Computed values

According to PBEsol on r2SCAN+rVV10 geometries, a freestanding anatase (I41/amd) TiO2 (101) slab with 4 cation layers (2×1 cell, with 2 H2O taken up on each face per 39 Å² cell) (remark: not checked against measurements; these methods wrongly put other TiO2 phases below rutile) has an energy relative to bulk rutile (P42/mnm) and isolated H2O at 0 K of -86.7 meV per cation and a relative energy of the corresponding bulk phase (bulk rutile, P42/mnm, taken as zero) of -63.4 meV per cation.